{"compound": "hydroxylated monoclinic HfO₂(1̄11) surface (2.3 terminal OH/nm², 2.3 bridging OH/nm²)", "system": "surface Hf atom (bonded to 6 O, and to O of the adsorbate; 1.8 Å below the adsorbate-free surface's top heavy atom; one of 2 alike) beside the adsorbed product of the step O-H* + SiPh(OMe)3 → O-SiPh(OMe)2* + MeOH, coverage 0.76 per nm²", "method": "HSE06 ΔSCF on r2SCAN+rVV10 geometries", "remark": "its lab check passed, but had no case like this; the product may have lower forms; less sure for a transition metal in a compound", "binding energy offset of the hafnium 4f7/2 photoemission peak from the substrate's own peak [eV]": 0.06}